Computed values

Crystal	System	Method	Remark	Electron affinity [eV]
ordered AlTe₀.₂₅Se₀.₅S₀.₂₅	ultrathin sheet, biaxially strained in plane by +3%	HSE06@PBE	doubtful	3.73
GeS	ultrathin sheet	DFT-LDA	-	3.88
ordered CdS₀.₅Se₀.₅	ultrathin sheet	LAK	doubtful	4.16
In3GaS4	sheet, +1% biaxial strain in its plane	DFT (PBEsol)	doubtful	4.62
HfSn₃Se₆S₂	ultrathin sheet, biaxially strained in plane by -0.75%	DFT (PBEsol)	-	5.77
SnGe₅Te₃Se₃	ultrathin sheet	PBE+SOC	doubtful	3.56
SnGeSe2	sheet, +2.4% biaxial strain in its plane	HSEsol	-	3.86
GaAsP2	sheet, -0.75% uniaxial strain along a shortest lattice vector	DFT (PBE)	doubtful	5.12
SnI₂	ultrathin sheet	MS2	-	3.77
W₂MoTe₂SSe₃	ultrathin sheet, biaxially strained in plane by +0.75%	DFT (PBE)	doubtful	3.68
MoWS2Te2	sheet	r2SCAN+rVV10	doubtful	4.81
MoSSe	ultrathin sheet	DFT (PBE)	-	4.07
BiSb₃Se₆	ultrathin sheet	r2SCAN+rVV10	-	4.85
SnSSe	ultrathin sheet, uniaxially strained by -2.4% along a shortest lattice vector	DFT (PBEsol)	doubtful	5.41
SnBr₂	ultrathin sheet	r2SCAN meta-GGA	-	4.06
MoS₂	ultrathin sheet, biaxially strained in plane by -1.2%	DFT (PBE)	-	4.11
BiGe2SbS5	sheet, on the lattice of InGe2SbS5	HSE06@PBE	doubtful	4.54
ordered In₀.₇₅Ga₀.₂₅Se₀.₇₅S₀.₂₅	ultrathin sheet	r2SCAN meta-GGA	doubtful	4.37
ordered InSe₀.₅S₀.₅	ultrathin sheet	DFT-LDA	doubtful	4.72
WTe₂	ultrathin sheet, uniaxial strain of -1.6% in the sheet plane, transverse to the shortest primitive vector	DFT (PBE)	-	3.62
KBiCl₄	ultrathin sheet	DFT (PBEsol)	-	4.71
ordered In₀.₅Ga₀.₅S₀.₅Se₀.₅	ultrathin sheet	r2SCAN+D3(BJ)	-	4.26
AlS	sheet, on the lattice of AlSe	LAK	-	3.34
CdSnCl₄	ultrathin sheet	HSE03	-	3.58